Formula  Case  Functional  Interatomic distance R(Nb-O) for the bond cleaved during the reaction [Å]  Mayer bond order (MBO) of the Nb–O bond cleaved during the reaction  Interatomic distance R(H-Cl) for the bond cleaved during the reaction [Å]  Mayer bond order (MBO) of the H–Cl bond cleaved during the reaction  Nb–Cl distance (bond formed in the reaction) [Å]  Mayer bond order for the niobium–chlorine bond established in the course of the reaction
post-reaction complex of the gas-phase protolysis Nb(CH₃O)₅ + HCl → Nb(CH₃O)₄Cl + CH₃OH  singlet spin state  ωB97X-D3(BJ)  2.36  0.30  2.37  0.06  2.48  0.80